Calculated properties

amorphous InGaZnO4 (cooled at 3 K/ps), O atom (bonded to 2 In, 1 Ga and 1 Zn; 3.76 Å from the defect) at interstitial H (charge -1; as a hydroxyl; nearest metals Zn at 2.3 Å, Ga at 2.3 Å, In at 2.5 Å, Ga at 2.8 Å and In at 2.8 Å) by r2SCAN (remark: not checked against measurements; a learned potential made the glass; it may ionize in a larger cell; metals trap two of the electrons, and in HSE06 such forms are almost never as stable as charge +1; without the cell's charged background, about 0.2 eV higher per unit of positive charge; with the core hole its sign may differ) -> O 1s binding energy shift in the initial-state approximation, relative to the O mean in the pristine film -0.03 eV, O 1s binding energy shift without final-state effects, relative to the same atom in the absence of the defect 0.00 eV